Simulation summary

Crystal; Space group; System; Functional; Remark; Result
protolytic elimination of CH₄ from Sn(CH₃)₂Cl₂ + HCl to form Sn(CH₃)Cl₃ in the gas phase; -; -; transition-state theory with Eckart tunneling on r2SCAN-D4//ωB97X-D3(BJ); the same calculation in ωB97M-V missed its lab check on rates; "decadic logarithm of the reaction rate constant in cm³ per molecule per second at 100 °C in the high-pressure limit -26.5; decadic logarithm of the reaction rate constant in cm³ per molecule per second at 200 °C in the high-pressure limit -23.7; decadic logarithm of the reaction rate constant in cm³ per molecule per second at 300 °C in the high-pressure limit -21.9; decadic logarithm of the reaction rate constant in cm³ per molecule per second at 400 °C in the high-pressure limit -20.5"
hydroxylated α-cristobalite SiO₂(101) (single silanols, 4.9 OH/nm²); -; "band of the bend of OH bonded to Si (the highest in wavenumber of 3 such; one mode per cell) at the reacting site before the step Sn-O-H* + HfCl4 → Sn-O-HfCl3* + HCl (earlier: SnCl4 binds at O-H and loses Cl as HCl, then H2O replaces the grafted group's Cl with OH, releasing HCl (three times)), in-plane cell area of 1.6 nm²"; r2SCAN+rVV10; such values missed their lab check in r2SCAN+rVV10; "harmonic vibrational frequency 1100 cm⁻¹; harmonic wavenumber after deuteration (H → D) 816 cm⁻¹"
F⁻-induced Si–Ge bond scission in the SiGe model cluster SiH₂(GeH₃)-GeH₃ in water; -; extra explicit waters: 2, etchant: 1 M, mechanism: associative; LC-ωPBE-D3(BJ)/SMD//B3LYP-D4; "this method missed its lab check; the change with temperature is unreliable; ωB97M-V's barriers for Ge and SiGe are far above those from measured etch rates"; log₁₀(k_TST/s⁻¹) per bond (80 °C, [etchant] = 1 M) -0.5
amorphous Ga-Zn mixed oxide with a molar Ga-to-Zn ratio of 1:1; -; "O atom (bonded to 1 Ga and 2 Zn; 3.38 Å from the defect) at interstitial H (charge -1; as a hydroxyl; nearest metals Zn at 2.2 Å, Zn at 2.4 Å, Ga at 2.5 Å, Ga at 3.0 Å and Ga at 3.0 Å)"; DFT (r2SCAN); "not checked against measurements; a learned potential made the glass; metals trap two of the electrons; includes a lasting rearrangement of the glass; without the cell's charged background, about 0.2 eV higher per unit of positive charge; with the core hole its sign may differ"; "O 1s binding energy shift without final-state effects, relative to the O average in the defect-free film 0.00 eV; initial-state contribution to the O 1s binding energy shift, referenced to the same atom with no defect present -0.14 eV"
am-In₂O₃; -; "In atom (bonded to 5 O; 3.95 Å from the defect) at an O vacancy with one H 3.8 Å away (charge -1; as H on metal; the missing O was bonded to 3 In; the metals nearest to the vacant site are In at 1.8 Å, In at 1.9 Å, In at 2.2 Å, In at 3.5 Å and In at 3.5 Å)"; DFT (r2SCAN); "not checked against measurements; a learned potential made the glass; it may ionize in a larger cell; metals trap two of the electrons, and in HSE06 such forms are almost never as stable as charge +1; without the cell's charged background, about 0.2 eV higher per unit of positive charge; with the core hole its sign may differ"; "In 1s binding energy shift without final-state effects, relative to the In average in the defect-free film 0.06 eV; initial-state contribution to the In 1s binding energy shift, referenced to the same atom with no defect present -0.01 eV"
rutile GeO2; P42/mnm; As on Ge's site next to Si on Ge's site, charge +1, atom: Si with 6 O at 1.79 to 1.93 Å, part of the defect; PBEsol ΔSCF on r2SCAN geometries; "such values missed their lab check; the frozen core may make Si's shifts 10 to 20% too large"; Si 2p core-level shift with respect to Si_Ge in the 0 charge state 0.31 eV
the gas-phase oxidative addition W(CO)5 + HBr → WHBr(CO)5; -; -; ωB97M-V//ωB97X-D3(BJ); "this method missed its lab check on transition metals' reaction enthalpies; the path may end in a higher isomer of the product"; "ΔH of reaction at 298 K -140.5 kJ mol⁻¹; reaction free energy ΔG at 100 °C and 1 bar -89.0 kJ mol⁻¹; reaction free energy ΔG at 200 °C and 1 bar -74.8 kJ mol⁻¹; reaction free energy ΔG at 300 °C and 1 bar -60.6 kJ mol⁻¹; reaction free energy ΔG at 400 °C and 1 bar -46.6 kJ mol⁻¹"
gas-phase dissociative electron attachment e⁻ + Pt(MeCp)Me2(NH2) → Pt(MeCp)Me2⁻ + NH2; -; -; r2SCAN-D4//ωB97X-D3(BJ); not checked against measurements; thermochemical threshold at 0 K 0.55 eV